Simulation summary

Formula  Symmetry  Method  Result
Rb2BaO2  Pbcn  DFT-HSE06  theoretical least direct gap 2.62 eV
Sr6Nb7O21  R-3  r2SCAN, from the Fermi surface  mean plasma frequency 3.73 eV
In2Se5  C2/m  an independent-particle absorption spectrum (r2SCAN, shifted to HSE06's gap)  theoretical height of the onset of absorption above the band gap 0.40 eV; birefringence at 589 nm 1.848; refractive index at 589 nm 4.18
Ru2Ge  Pnma  DFT-r2SCAN  spin polarisation of the current, negative for the minority spin 0.00 %; lowest plasma frequency of any direction 2.66 eV; highest plasma frequency of any direction 4.35 eV; resistivity times mean free path 13.0 10⁻¹⁶ Ω m²; resistivity times mean free path, along the best axis 8.7 10⁻¹⁶ Ω m²; resistivity times mean free path, along the worst axis 18.0 10⁻¹⁶ Ω m²
BaGa2As2O7  R32  DFT-r2SCAN  density 4.31 g/cm³; energy above competing phases 0 meV/atom; cohesive energy 4.80 eV/atom
Ti4C3N  R-3m  phonons alone in PBEsol, at 300 K  mean free path of electrons at 300 K 12.9 nm
TlAs  P63mc  DFT-r2SCAN  net moment 0.00 μB/atom
AgCd3  P-6m2  DFT-r2SCAN  root-mean-square Fermi velocity 13.71 10⁵ m/s; plasma frequency along a 7.77 eV; plasma frequency along b 7.77 eV; plasma frequency along c 7.72 eV
Ge4SbTe5 (GST-415)  Immm  r2SCAN+rVV10  net moment 0.00 μB/atom
Li4MnGeO6  C2  r2SCAN+U  net moment 0.00 μB/atom
Y3Ni2Zn9  Immm  r2SCAN+rVV10  volume 16.5 Å³/atom
Cs2CdGeTe4  I-42m  r2SCAN+rVV10  theoretical band gap 0.95 eV
OsGa3  P42/mnm  r2SCAN+rVV10 with the gap of HSE06, with independent particles  highest principal long-wave refractive index 3.79; energy of the single oscillator that stands for its dispersion 3.5 eV
graţianite (Bi2MnS4)  -  Boltzmann equation in r2SCAN+rVV10  share of the lattice thermal conductivity that is tunnelling between modes at 300 K by the Boltzmann equation in r2SCAN 20.00 %; mean width of the phonons, as a share of their frequency, at 300 K by the Boltzmann equation in r2SCAN 5.50 %
Sr2ThO4  Pbam  DFT-r2SCAN  bulk modulus 100 GPa
Dy6Fe2In  Immm  DFT-r2SCAN  bulk modulus 54 GPa